We ran MS2 on RuGeSi [#129] (remark: doubtful: it includes the strain energy of another functional's geometry) and found that its heat of formation is -0.27 eV/atom.
When a (100)-oriented Au8In surface [#12] (film 8.6 angstroms in thickness) is calculated with HSE12s, the theoretical band gap is 0.00 eV.
When a (110)-oriented AgSnBi surface [#107] (film 11.9 angstroms in thickness) is calculated with HISS (remark: doubtful: it includes the strain energy of another functional's geometry), the surface energy per unit area is 0.36 J/m^2.
When substitutional Ir on the Rh site (Ir_Rh) in KRhTe2 [#164] (site fraction 1/9) is calculated with TASK, the theoretical largest Eg near the Fermi energy is 1.158 eV and the theoretical energy gap between occupied and unoccupied states is 1.158 eV.